DFT results

Pd2Si (P-62m), 0.2 at.% excess Pd by r2SCAN + dilute-defect thermodynamics (remark: this method missed its lab check on diffusion in compounds; may not be converged with the cell's size; the crystal distorts easily, so it may depend on the cell) -> apparent c-axis diffusion activation energy at 300 °C, Pd antisite–vacancy complex mechanism, formation plus migration 0.72 eV